Simulation summary

- Sr4Ta3VO12 in Im-3m: r2SCAN+U (remark: metallic, and in good metals electrons carry most of the heat) bulk over shear modulus 1.79, longitudinal sound speed 6.44 km/s, transverse sound speed 3.64 km/s, mean sound speed 4.05 km/s, Debye temperature 514 K, minimum lattice thermal conductivity 1.4 W/(m K)